Relaxed structures from a DFT study of Br at the Σ3 (112)[1-10] symmetric tilt grain boundary in bcc Mo

They can include metastable forms and reference structures, such as a clean host or a free molecule. Learned potentials proposed many of the starting structures, and made any amorphous part.

A slab (1 Br and 119 Mo atoms), relaxed in r2SCAN with the first 18 atoms held:
120
Lattice="8.9117 0 0 4.4559 8.186 0 0 0 37.14" pbc="T T F"
Mo 4.454 2.361 16.59
Mo 8.91 2.361 16.59
Mo 4.454 5.09 16.59
Mo 8.91 5.09 16.59
Mo 4.454 7.818 16.59
Mo 8.91 7.818 16.59
Mo 2.226 0.507 17.919
Mo 6.682 0.507 17.919
Mo 2.226 3.236 17.919
Mo 6.682 3.236 17.919
Mo 6.682 5.965 17.919
Mo 11.138 5.965 17.919
Mo 4.454 2.205 19.281
Mo 8.91 2.205 19.281
Mo 4.454 4.934 19.281
Mo 8.91 4.934 19.281
Mo 4.454 7.663 19.281
Mo 8.91 7.663 19.281
Mo 4.454 0.465 6.543
Mo 4.451 3.225 6.522
Mo 8.909 3.261 6.544
Mo 4.454 5.856 6.538
Mo 8.908 5.958 6.554
Mo 2.261 1.407 7.642
Mo 6.645 1.408 7.643
Mo 6.706 4.126 7.599
Mo 11.112 4.127 7.599
Mo 6.649 6.851 7.622
Mo 11.169 6.851 7.623
Mo 8.91 2.357 8.85
Mo 4.452 7.866 8.813
Mo 4.454 2.378 8.881
Mo 4.455 5.094 8.878
Mo 8.91 5.132 8.901
Mo 8.91 7.828 8.897
Mo 2.224 0.546 10.156
Mo 6.685 0.546 10.155
Mo 2.217 3.276 10.175
Mo 6.692 3.276 10.175
Mo 6.677 6.002 10.163
Mo 11.145 6.001 10.162
Mo 4.454 1.443 11.485
Mo 8.911 1.444 11.478
Mo 4.455 4.17 11.483
Mo 8.91 4.17 11.481
Mo 4.455 6.913 11.455
Mo 8.911 6.904 11.498
Mo 6.679 7.797 12.749
Mo 11.141 7.797 12.749
Mo 2.222 2.34 12.757
Mo 6.686 2.34 12.757
Mo 6.675 5.075 12.76
Mo 11.146 5.075 12.76
Mo 4.454 0.535 14.036
Mo 8.909 0.526 14.029
Mo 4.454 3.26 14.037
Mo 8.911 3.262 14.032
Mo 4.455 5.989 14.039
Mo 8.91 5.99 14.033
Mo 2.225 1.45 15.312
Mo 6.685 1.45 15.311
Mo 6.682 4.179 15.313
Mo 11.137 4.179 15.312
Mo 6.683 6.91 15.316
Mo 11.138 6.909 15.316
Mo 2.226 1.326 20.534
Mo 6.683 1.327 20.534
Mo 2.227 4.054 20.533
Mo 6.682 4.054 20.533
Mo 6.683 6.783 20.533
Mo 11.138 6.783 20.533
Mo 4.455 0.397 21.832
Mo 8.91 0.397 21.833
Mo 4.455 3.127 21.831
Mo 8.911 3.127 21.83
Mo 4.455 5.855 21.83
Mo 8.911 5.855 21.831
Mo 2.227 2.226 23.102
Mo 6.684 2.226 23.102
Mo 6.684 4.955 23.102
Mo 11.139 4.956 23.102
Mo 6.683 7.683 23.103
Mo 11.139 7.683 23.103
Mo 4.456 1.302 24.396
Mo 8.912 1.304 24.395
Mo 4.456 4.03 24.396
Mo 8.912 4.033 24.399
Mo 4.456 6.759 24.396
Mo 8.912 6.764 24.397
Mo 2.228 0.409 25.664
Mo 6.684 0.409 25.664
Mo 2.229 3.136 25.658
Mo 6.682 3.136 25.658
Mo 6.684 5.867 25.662
Mo 11.139 5.868 25.662
Mo 4.456 2.228 26.994
Mo 8.912 2.228 26.991
Mo 4.456 4.96 26.992
Mo 8.912 4.964 26.986
Mo 4.456 7.694 26.977
Mo 8.911 7.693 26.999
Mo 2.232 1.355 28.276
Mo 6.679 1.355 28.276
Mo 2.221 4.08 28.25
Mo 6.692 4.08 28.25
Mo 6.685 6.814 28.264
Mo 11.139 6.814 28.263
Mo 8.912 0.385 29.544
Mo 8.911 3.135 29.546
Mo 4.455 5.801 29.509
Mo 4.456 0.342 29.597
Mo 4.456 3.086 29.571
Mo 8.911 5.867 29.564
Mo 2.243 2.216 30.631
Mo 6.67 2.214 30.631
Mo 6.676 4.916 30.625
Mo 11.149 4.916 30.626
Mo 6.65 7.591 30.678
Mo 11.173 7.59 30.678
Br 8.911 0.121 32.311

A slab (120 Mo atoms), relaxed in r2SCAN with the first 18 atoms held:
120
Lattice="8.9117 0 0 4.4559 8.186 0 0 0 37.14" pbc="T T F"
Mo 4.454 2.361 16.59
Mo 8.91 2.361 16.59
Mo 4.454 5.09 16.59
Mo 8.91 5.09 16.59
Mo 4.454 7.818 16.59
Mo 8.91 7.818 16.59
Mo 2.226 0.507 17.919
Mo 6.682 0.507 17.919
Mo 2.226 3.236 17.919
Mo 6.682 3.236 17.919
Mo 6.682 5.965 17.919
Mo 11.138 5.965 17.919
Mo 4.454 2.205 19.281
Mo 8.91 2.205 19.281
Mo 4.454 4.934 19.281
Mo 8.91 4.934 19.281
Mo 4.454 7.663 19.281
Mo 8.91 7.663 19.281
Mo 4.453 0.473 6.543
Mo 4.45 3.232 6.522
Mo 8.908 3.269 6.544
Mo 4.453 5.863 6.538
Mo 8.907 5.965 6.554
Mo 2.26 1.414 7.642
Mo 6.645 1.414 7.643
Mo 6.705 4.132 7.599
Mo 11.112 4.133 7.599
Mo 6.648 6.857 7.623
Mo 11.168 6.857 7.623
Mo 8.91 2.362 8.85
Mo 4.452 7.872 8.814
Mo 4.453 2.384 8.881
Mo 4.455 5.1 8.878
Mo 8.909 5.138 8.902
Mo 8.91 7.834 8.897
Mo 2.224 0.551 10.156
Mo 6.685 0.551 10.155
Mo 2.216 3.281 10.175
Mo 6.692 3.281 10.175
Mo 6.677 6.007 10.163
Mo 11.144 6.006 10.162
Mo 4.454 1.447 11.486
Mo 8.911 1.448 11.478
Mo 4.455 4.174 11.483
Mo 8.91 4.174 11.481
Mo 4.454 6.917 11.455
Mo 8.91 6.908 11.499
Mo 6.679 7.8 12.749
Mo 11.141 7.8 12.749
Mo 2.222 2.342 12.757
Mo 6.686 2.343 12.757
Mo 6.675 5.078 12.76
Mo 11.145 5.078 12.76
Mo 4.454 0.538 14.036
Mo 8.909 0.528 14.03
Mo 4.454 3.262 14.037
Mo 8.911 3.263 14.032
Mo 4.455 5.991 14.039
Mo 8.91 5.992 14.033
Mo 2.225 1.451 15.312
Mo 6.685 1.451 15.312
Mo 6.683 4.181 15.313
Mo 11.138 4.18 15.312
Mo 6.683 6.911 15.316
Mo 11.138 6.91 15.316
Mo 2.227 1.326 20.533
Mo 6.683 1.325 20.533
Mo 2.226 4.054 20.532
Mo 6.682 4.054 20.532
Mo 6.682 6.784 20.532
Mo 11.138 6.784 20.533
Mo 4.455 0.399 21.829
Mo 8.911 0.395 21.832
Mo 4.455 3.126 21.833
Mo 8.911 3.128 21.828
Mo 4.454 5.853 21.823
Mo 8.911 5.855 21.83
Mo 2.227 2.227 23.103
Mo 6.683 2.227 23.103
Mo 6.682 4.958 23.1
Mo 11.141 4.958 23.1
Mo 6.682 7.683 23.107
Mo 11.141 7.684 23.107
Mo 4.455 1.301 24.402
Mo 8.912 1.315 24.389
Mo 4.455 4.035 24.399
Mo 8.911 4.032 24.394
Mo 4.455 6.765 24.404
Mo 8.912 6.767 24.396
Mo 2.23 0.41 25.66
Mo 6.681 0.41 25.66
Mo 2.23 3.137 25.665
Mo 6.682 3.135 25.665
Mo 6.695 5.858 25.668
Mo 11.127 5.857 25.669
Mo 4.455 7.673 26.933
Mo 4.456 2.232 26.989
Mo 8.911 2.239 26.979
Mo 4.456 4.962 26.983
Mo 8.911 4.962 26.979
Mo 8.911 7.689 26.996
Mo 2.225 1.347 28.256
Mo 6.686 1.347 28.256
Mo 2.241 4.08 28.274
Mo 6.67 4.081 28.274
Mo 6.686 6.804 28.263
Mo 11.139 6.803 28.263
Mo 8.911 0.351 29.53
Mo 4.455 0.388 29.588
Mo 4.455 3.099 29.575
Mo 8.911 3.151 29.576
Mo 4.456 5.821 29.555
Mo 8.91 5.847 29.56
Mo 6.677 4.921 30.65
Mo 2.163 2.171 30.679
Mo 6.749 2.17 30.679
Mo 11.145 4.921 30.65
Mo 6.665 7.646 30.671
Mo 11.159 7.639 30.671
Mo 8.908 1.238 31.76

A slab (1 Br and 120 Mo atoms), relaxed in r2SCAN with the first 18 atoms held:
121
Lattice="8.9117 0 0 4.4559 8.186 0 0 0 37.14" pbc="T T F"
Mo 4.454 2.361 16.59
Mo 8.91 2.361 16.59
Mo 4.454 5.09 16.59
Mo 8.91 5.09 16.59
Mo 4.454 7.818 16.59
Mo 8.91 7.818 16.59
Mo 2.226 0.507 17.919
Mo 6.682 0.507 17.919
Mo 2.226 3.236 17.919
Mo 6.682 3.236 17.919
Mo 6.682 5.965 17.919
Mo 11.138 5.965 17.919
Mo 4.454 2.205 19.281
Mo 8.91 2.205 19.281
Mo 4.454 4.934 19.281
Mo 8.91 4.934 19.281
Mo 4.454 7.663 19.281
Mo 8.91 7.663 19.281
Mo 4.452 0.483 6.511
Mo 8.908 0.483 6.511
Mo 4.452 3.211 6.511
Mo 8.908 3.211 6.511
Mo 4.452 5.94 6.511
Mo 8.908 5.94 6.511
Mo 2.224 1.407 7.585
Mo 6.68 1.407 7.585
Mo 6.68 4.136 7.585
Mo 11.136 4.136 7.586
Mo 6.68 6.864 7.586
Mo 11.136 6.864 7.585
Mo 4.454 2.393 8.878
Mo 8.91 2.393 8.878
Mo 4.454 5.121 8.878
Mo 8.91 5.121 8.878
Mo 4.454 7.85 8.878
Mo 8.91 7.85 8.878
Mo 2.226 0.547 10.158
Mo 6.682 0.547 10.158
Mo 2.226 3.276 10.158
Mo 6.682 3.276 10.158
Mo 6.682 6.004 10.158
Mo 11.138 6.004 10.158
Mo 4.454 1.451 11.486
Mo 8.91 1.451 11.486
Mo 4.454 4.179 11.486
Mo 8.91 4.179 11.486
Mo 4.454 6.908 11.486
Mo 8.91 6.908 11.486
Mo 2.226 2.341 12.752
Mo 6.682 2.342 12.752
Mo 6.682 5.07 12.752
Mo 11.138 5.07 12.752
Mo 6.682 7.799 12.752
Mo 11.138 7.799 12.752
Mo 4.454 0.536 14.034
Mo 8.91 0.536 14.034
Mo 4.454 3.265 14.035
Mo 8.91 3.265 14.035
Mo 4.454 5.994 14.034
Mo 8.91 5.994 14.034
Mo 2.226 1.451 15.311
Mo 6.682 1.451 15.311
Mo 6.682 4.18 15.311
Mo 11.138 4.18 15.311
Mo 6.682 6.909 15.311
Mo 11.138 6.909 15.31
Mo 2.227 1.326 20.534
Mo 6.683 1.326 20.534
Mo 2.227 4.056 20.533
Mo 6.683 4.056 20.535
Mo 6.683 6.785 20.532
Mo 11.139 6.783 20.534
Mo 4.457 0.399 21.831
Mo 8.912 0.398 21.831
Mo 4.455 3.126 21.831
Mo 8.913 3.126 21.831
Mo 4.456 5.857 21.832
Mo 8.913 5.857 21.832
Mo 2.229 2.229 23.102
Mo 6.685 2.228 23.102
Mo 6.685 4.954 23.096
Mo 11.141 4.955 23.102
Mo 6.685 7.684 23.106
Mo 11.141 7.687 23.102
Mo 4.458 1.305 24.398
Mo 8.914 1.305 24.398
Mo 4.46 4.034 24.398
Mo 8.913 4.034 24.399
Mo 4.46 6.763 24.395
Mo 8.912 6.763 24.395
Mo 2.231 0.419 25.661
Mo 6.687 0.412 25.66
Mo 2.231 3.137 25.661
Mo 6.687 3.14 25.663
Mo 6.687 5.875 25.673
Mo 11.143 5.868 25.659
Mo 4.454 2.237 26.994
Mo 8.92 2.237 26.994
Mo 4.453 4.961 26.987
Mo 8.92 4.961 26.987
Mo 4.462 7.691 26.991
Mo 8.911 7.692 26.991
Mo 6.688 6.778 28.219
Mo 2.232 1.337 28.281
Mo 6.687 1.359 28.26
Mo 2.231 4.079 28.264
Mo 6.687 4.086 28.26
Mo 11.143 6.817 28.258
Mo 4.434 0.361 29.543
Mo 8.94 0.361 29.543
Mo 4.451 3.093 29.563
Mo 8.924 3.092 29.563
Mo 4.472 5.837 29.553
Mo 8.901 5.837 29.552
Mo 6.688 2.144 30.62
Mo 6.687 4.941 30.634
Mo 11.143 4.919 30.632
Mo 11.144 7.64 30.618
Mo 2.232 2.234 30.696
Mo 6.685 7.609 30.727
Br 2.234 0.83 32.91
